At the LDA+U level, O8 Sn1 Sr4 Ti1 (C2/m) (remark: doubtful: the cell and its end members may not have kept one structure) shows an energy of mixing from Sr2SnO4 and Sr2TiO4 in the Cmce structure of 5.808 meV/atom.